Simulation summary

- orthorhombic TaNbAsP in Imm2, [001]–[010] shear strain: +2.25%: rev-vdW-DF2 strain energy 2.770 meV atom⁻¹, τ 2.362 GPa
- hexagonal LaH3O3 in P63/m: HSEsol calculated band gap 5.2 eV